The etch step (*Ge)(*GeH)2Ge• + Br2(g) → (*Ge)(*GeH)2GeBr + Br(g) (the dangling bond taking Br from Br2) on slab of Ge(110) whose top-layer atoms are each capped with one H (simulation cell of 1.36 nm²) was studied in RPBE//r2SCAN+rVV10 (remark: not checked against measurements; without the halogen atom's spin-orbit coupling), where its adsorption energy before reaction (negative if bound) equals 0.03 eV, its reaction energy (from the separated reactants to the separated products) equals -0.62 eV and its reaction energy (from the separated reactants to the adsorbed products, before desorption) equals -1.08 eV.
Within rev-vdW-DF2//r2SCAN+rVV10, the reaction O-H* + SbCl3 → O-SbCl2* + HCl (first ligand exchange) on hydroxylated alpha-Al2O3 (0001) surface with 15.3 bridging OH groups per square nanometre (A = 1.37 nm² per surface cell) (remark: not checked against measurements) is found to have an adsorption energy before reaction (negative if bound) of -0.92 eV, a reaction energy (from the separated reactants to the separated products) of -0.16 eV, a reaction energy (from the separated reactants to the separated products, at the best site found) of -0.42 eV, a reaction energy (from the separated reactants to the adsorbed products, before desorption) of -0.56 eV and a desorption energy of the gaseous product of 0.40 eV.
Within rev-vdW-DF2//r2SCAN+rVV10, the reaction O-H* + WF6 → O-WF5* + HF (first ligand exchange) on β-Si3N4(0001) with respective OH and NH surface densities of 6.0 and 6.0 nm⁻² (in-plane supercell area of 1.50 nm²) (remark: not checked against measurements; includes a rearrangement of the surface; other bonds change too) is found to have an adsorption energy before reaction (negative if bound) of -0.39 eV.
The reaction Si-H* + AlH3(NMe3) → Si-AlH2(NMe3)* + H2 (ligand exchange on a hydrogen-ended surface) on Si(100)-(2×1), with one H on each dimer atom (1.18 nm² cell) was studied in HSE06-D3(BJ)//r2SCAN+rVV10 with a ωB97M-V cluster correction (remark: not checked against measurements), where its adsorption energy before reaction (negative if bound) equals -0.53 eV, its reaction energy (from the separated reactants to the separated products) equals -0.53 eV and its reaction energy (from the separated reactants to the adsorbed products, before desorption) equals -0.47 eV.
Within r2SCAN+rVV10, the etch step (*NH)Si(CH3)3 + HCl(g) → *NH2 + SiCl(CH3)3(g) (HCl breaking the last Si-N back bond) on low-cristobalite SiO2(101) carrying 4.9 single silanol (≡Si–OH) sites per nm² (simulation cell of 1.63 nm²) (remark: not checked against measurements; a proton is already shared or passed in the adsorbed state) is found to have an adsorption energy before reaction (negative if bound) of -0.94 eV.